DFT results

crystal	space group	system	functional	remark	result
Ag16Cu8OsO4(PO4)7	P1	-	HSE06	-	calculated band gap 1.28 eV
Ag2CdSnSeS3	Cm, no. 8	-	HSE06	-	calculated least direct gap 1.16 eV; calculated band gap with spin-orbit coupling 1.15 eV; density 5.04 g/cm³; energy above competing phases 9 meV/atom
CrRh2Te4	C2/m	-	r2SCAN	-	calculated band gap 0.00 eV
InSbSe	P-3m1, no. 164	(10-13)-oriented surface	r2SCAN	-	surface energy 0.40 J/m²
Tm4ZrN5	I4/m	-	r2SCAN	-	elongation of the equilibrium shape 1; flatness of the equilibrium shape 1.02; mean surface energy of the equilibrium shape 1.36 J/m²; formation energy of a 5 nm particle -1.951 eV per atom; sphericity of the equilibrium shape 0.81
Zn16GeSi16Sb31	C2	(110) surface	r2SCAN	-	surface energy 0.69 J/m²
GeTeS	P21/c, no. 14	-	r²SCAN+rVV10	-	electrons' least distance to the next band, among the states near their edge 0.00 eV; electron mass in the lightest direction 0.70 mₑ; electron mass in the heaviest direction 1.74 mₑ; distance from the electrons' edge to the other spin's 0.00 eV; electrons' distance to the next band at their edge 0.04 eV; holes' least distance to the next band, among the states near their edge 0.02 eV
In3SbTe3	Cm	-	HSE06	-	calculated least direct gap 0.76 eV; calculated band gap with spin-orbit coupling 0.65 eV
Sc3TiN4	R-3m, no. 166	-	r2SCAN	-	magnetic moment 0.00 μB per atom
WMn8Ni9Al18	C2/m, no. 12	-	r2SCAN	-	volume 12.8 Å³ per atom
FeVMoO7	P-1	-	HSE06	-	calculated band gap 3.75 eV
Sr7CaTa16O48	Cm, no. 8	(0 1 0)-oriented surface	r2SCAN	may be polar	surface energy 1.76 J/m²
BaGa3Sn	I4mm	-	r²SCAN+rVV10	-	surface energy of the lowest termination of the easiest face 0.47 J/m²; work function of the lowest termination of the easiest face 3.72 eV
Ba7Ti6O19	C2/m, no. 12	-	HSE06	-	calculated least direct gap 3.81 eV
PuRhBi	Pnma	-	r²SCAN+rVV10	-	density 13.50 g/cm³; energy above competing phases -44 meV/atom; cohesive energy 4.64 eV/atom; states at Fermi level 0.66 per eV per atom
Ca2SnO4 (dicalcium stannate)	Pbca, no. 61	(0 0 1)-oriented surface	r2SCAN	-	surface energy 0.96 J/m²